DFT results

* HfCo2Si2 (space group I4/mmm, tetragonal), Au incorporated on the Si sublattice (Au_{Si}), 1 out of 10: HSE06 (remark: doubtful: it includes the strain energy of another functional's geometry) energy of substitution 3.07 eV
* GdNi2Pd2In (space group Imm2): r²SCAN mean atomic volume 16.3 A^3/atom
* Bi5Hf4Sb3 (space group Fmm2, orthorhombic): HSE06 mixing energy relative to HfSb2 and HfBi2 in the P4/nmm structure 4.683 meV atom⁻¹
* hexagonal La2O3, Eu incorporated on the La sublattice (Eu_{La}), 1 out of 18: r²SCAN total spin moment per cell 6 Bohr magnetons, largest single-site spin moment (m_max) 6.053 Bohr magnetons
* Sr2RuCuZn6 (space group C2/m): AM05 density of states within about 0.4 eV of the Fermi energy 0.461 states/eV per atom
* AgPS (space group Pnma, orthorhombic), Te incorporated on the S sublattice (Te_{S}), 1 out of 8: BEEF-vdW computed HOMO-LUMO gap 0.000 eV
* CrLaSe3 (010) surface (space group Pnma, orthorhombic), d_slab = 7.9 Å: PBEsol surface energy γ 0.84 J m⁻²
* Ni7Co (space group Fm-3m, cubic), Pt incorporated on the Ni sublattice (Pt_{Ni}) (next to 12 Ni), 1 out of 28: r²SCAN density of states within about 0.4 eV of the Fermi energy 0.992 states/eV per atom, spin polarization near EF -70.96 %, total spin moment per cell 27.44 Bohr magnetons, largest single-site spin moment (m_max) 1.965 Bohr magnetons
* Hg2Zn3Se2Te3 (space group R3m), (11-20) surface, 4.3 Å film: BEEF-vdW computed direct gap Eg,dir 1.658 eV
* Sc4Ru3Si (space group P4/mmm), neutral O interstitial, 32-atom cell: HSE06 density of states within about 0.4 eV of the Fermi energy 0.349 states/eV per atom
* Al3Ru6Nb2Ti (space group I4/mmm, tetragonal), neutral Ru-site vacancy (V_{Ru}) (next to 4 Al, 2 Nb and 2 Ti), 24-atom supercell, referenced to the pure elements: r²SCAN formation energy 2.44 eV
* Rb2CaCdF6 (space group Fm-3m), In substituting for Cd, 1 in 4: r²SCAN total spin moment per cell 1 Bohr magnetons, largest single-site spin moment (m_max) 0.270 Bohr magnetons
* Ga4In2PAs5 (space group P3m1, trigonal), neutral Ga-site vacancy (V_{Ga}) (site 4 of 4), 36-atom supercell, referenced to the pure elements: SevenNet-0 (machine-learned potential) formation energy 1.91 eV
* SnTe2 (space group P63mc, hexagonal), S incorporated on the Te sublattice (S_{Te}) (site 1 of 2), 1 out of 16: rVV10 (remark: doubtful: it relaxed to a cell whose proportions differ from the given one's by over 8%) density of states within about 0.4 eV of the Fermi energy 0.652 states/eV per atom
* SnGa3Cu4Sr2 (space group P-4m2, tetragonal), Pd incorporated on the Cu sublattice (Pd_{Cu}) (site 3 of 3), with 6.25% palladium: BEEF-vdW density of states within about 0.4 eV of the Fermi energy 0.462 states/eV per atom
* CuBaN (space group P-1, triclinic), neutral O interstitial (O_{i}), 36-atom supercell, referenced to the pure elements: MACE-MPA-0 (machine-learned potential) formation energy -2.77 eV
* BaOsFeO6 (space group P312), (11-20) surface, 7.6 Å film: PBEsol electron affinity 5.18 eV
* CdAg2SiTe4 (space group Fmm2, orthorhombic): PBEsol+D3(BJ) computed Eg 0.22 eV
* Y3Pd2Sn3 (space group P31m): r²SCAN density of states within about 0.4 eV of the Fermi energy 0.470 states/eV per atom
* Co2FeGe2 (space group Pmma, orthorhombic), Au incorporated on the Co sublattice (Au_{Co}) (11-fold site), 1 out of 12: r²SCAN energy of substitution 1.42 eV
* Zn2AgZr3 (space group P4/mmm, tetragonal), Hf incorporated on the Zr sublattice (Hf_{Zr}) (13-fold site), 1 out of 12: r²SCAN density of states within about 0.4 eV of the Fermi energy 0.799 states/eV per atom
* GaAlMn8Ti2 (space group P-4m2, tetragonal): revTPSS density of states within about 0.4 eV of the Fermi energy 1.231 states/eV per atom
* ScKS2 (space group R-3m, rhombohedral), P incorporated on the S sublattice (P_{S}), 1 out of 14: GAM total spin moment per cell 0.999 Bohr magnetons, largest single-site spin moment (m_max) 0.305 Bohr magnetons
* Cd3ZnS3Se (space group Cm), (010) surface, 6.1 Å film: optB88-vdW electron affinity 4.24 eV